DFT results

MoP2 in Cmc21 | AM05 | electronic density of states near the Fermi level (within about 0.4 eV): 0.182 states/eV per atom
rhombohedral MgCr₃VS₈ in R3m, no. 160 | PBEsol | calculated highest occupied to lowest unoccupied eigenvalue gap: 0.077 eV | calculated max. energy gap near E_F: 0.355 eV
(100) monoclinic Ni₇Cu₃ surface in C2/m, no. 12, 12.3 Å thick | r2SCAN | electronic density of states near the Fermi level (within about 0.2 eV): 0.971 states/eV per atom | spin polarisation near the Fermi level: -68.08 % | largest local magnetic moment (spin contribution): 0.876 Bohr magnetons
monoclinic Na₂Li₂RuO₄ in C2/m, no. 12, Hg substitutional on Li (Hg_Li), 1 in every 6 substituted | HSE06 (remark: not the ground state; doubtful) | calculated max. energy gap near E_F: 0.875 eV
(001) orthorhombic SnGeO₄ surface in Pmmm, no. 47, 9.8 Å thick | PBEsol | surface energy: 1.1 J/m^2
cubic V₃Te in Pm-3n, no. 223, Se substitutional on Te (Se_Te), 1 in every 8 substituted | PBEsol | electronic density of states near the Fermi level (within about 0.4 eV): 0.640 states/eV per atom
(100) orthorhombic Ca₂MgAsSb surface in Cmc2₁, no. 36, 8.8 Å thick | PBEsol | electron affinity χ: 3.1 eV
MgPb3S4 in R-3m, (11-20) surface, 4.0 Å film | HISS | electron affinity χ: 2.5 eV
Ba3Ag4In2 in C2/m | PET-MAD-S 1.6 (machine-learned potential) | Debye characteristic temperature from elastic data: 159.1 K
monoclinic Ba₄Mg₄Bi₂SbAsH₄ in Pm, no. 6 | r2SCAN | calculated density: 5.128 g/cm³ | mean distance to the closest neighbouring atom: 2.731 Å | b: 4.626 Å | unit-cell edge length c: 9.571 Å | cell angle beta (conventional cell): 90.03 deg | average distance from Sb to its 4 nearest neighbors: 2.884 Å
(10-10) hexagonal KPbBi surface in P6₃mc, no. 186, 4.0 Å thick | r2SCAN | mean distance to the closest neighbouring atom: 3.159 Å | film thickness t from the outermost nuclear positions: 4.282 Å | separation of the closest pair of atoms: 2.981 Å
orthorhombic BaPd₂P₂ in Cmme, no. 67, Ni substitutional on Pd (Ni_Pd) (4-fold site), 1 in every 12 substituted | r2SCAN | electronic density of states near the Fermi level (within about 0.4 eV): 0.516 states/eV per atom
(010) rhombohedral HNiOCl surface in R3m, no. 160, 9.7 Å thick | PBEsol | ionization potential (IP): 6.0 eV
Mg2Cd4S3Se3 in P3m1, neutral O interstitial, 36-atom cell | HSE06 | calculated max. energy gap near E_F: 1.986 eV | calculated highest occupied to lowest unoccupied eigenvalue gap: 1.986 eV
Zr3Ti3Ta2N2 in Fmmm | TM (remark: doubtful: it includes the strain energy of another functional's geometry) | E_f: -0.7 eV/atom
tetragonal Ta₇VCr₂Mn₂ in I4mm, no. 107 | PBEsol | mean atomic volume: 15 Å3/atom
CoPt2Ni3 in P-3m1, (10-10) surface, 4.6 Å film | r2SCAN+rVV10 | work function: 5.0 eV
L12 CrPt3 in Pm-3m, Hf substituting for Pt, 1 in 24 | r2SCAN | electronic density of states near the Fermi level (within about 0.4 eV): 0.973 states/eV per atom | spin polarisation near the Fermi level: 52.72 % | largest local magnetic moment (spin contribution): 3.280 Bohr magnetons
orthorhombic La₃FeC₃ in Cmcm, no. 63 | BLYP | electronic density of states near the Fermi level (within about 0.4 eV): 0.624 states/eV per atom | spin polarisation near the Fermi level: -0.38 % | largest local magnetic moment (spin contribution): 0.558 Bohr magnetons
monoclinic Ni₆AlTe₂ in Cm, no. 8, neutral Al vacancy (V_Al), 36 atoms per supercell | r2SCAN | electronic density of states near the Fermi level (within about 0.4 eV): 0.896 states/eV per atom
(110) orthorhombic MgZn₂Te₃ surface in C222₁, no. 20, 17.7 Å thick | r2SCAN | surface energy: 0.5 J/m^2
(010) orthorhombic AuGaSe₂ surface in Pna2₁, no. 33, 8.5 Å thick | optB86b-vdW (remark: doubtful: it includes the strain energy of another functional's geometry) | surface energy: 0.3 J/m^2
Sr2Te3Se3 in Cm | B3LYP (remark: doubtful: it includes the strain energy of another functional's geometry) | mixing enthalpy with respect to P-421m SrTe₃ and P-421m SrSe₃: -28.62 meV atom⁻¹
GdAlO₃ perovskite | HSE12s | largest local magnetic moment (spin contribution): 6.955 Bohr magnetons [expt.: ordered moment = 6.1 μB (for Gd, below 0.83 of the Néel temperature, neutron diffraction)]
hexagonal Hf₆AlAs₂ in P-62m, no. 189 | SevenNet-l3i5 (machine-learned potential) | bulk modulus B_0: 121 GPa
monoclinic InGa₄As₅ in Cm, no. 8, neutral As vacancy (V_As) (site 3 of 5), 30-atom supercell, referenced to the pure elements | SevenNet-l3i5 (machine-learned potential) | E_form: 2.7 eV
cubic ScIrCoGa in F-43m, no. 216, Nb substitutional on Sc (Nb_Sc), 1 in every 8 substituted | PBEsol | substitution energy: 0.8 eV
(11-20) trigonal MgZn₃SSe₃ surface in P3m1, no. 156, 7.9 Å thick | PET-MAD-S 1.6 (machine-learned potential) | surface energy: 0.4 J/m^2
GeSbTe3 in P21/m, sheet, 1 layer | r2SCAN+rVV10 | electronic density of states near the Fermi level (within about 0.2 eV): 0.486 states/eV per atom
(110) tetragonal Fe₂CoPt₂Ni surface in P4mm, no. 99, 5.6 Å thick | HSE06 (remark: doubtful: it includes the strain energy of another functional's geometry) | surface energy: 1.9 J/m^2
trigonal TiCoGe in P31m, no. 157, Si substitutional on Ge (Si_Ge) (next to 6 Co and 3 Ti), 1 in every 9 substituted | LDA | electronic density of states near the Fermi level (within about 0.4 eV): 0.806 states/eV per atom | spin polarisation near the Fermi level: 1.36 % | total spin magnetic moment of the cell: 0.840 Bohr magnetons | largest local magnetic moment (spin contribution): 0.136 Bohr magnetons
monoclinic CdSnAsSb in Cc, no. 9, Zn substitutional on Cd (Zn_Cd), 1 in every 8 substituted | r2SCAN | calculated highest occupied to lowest unoccupied eigenvalue gap: 0.000 eV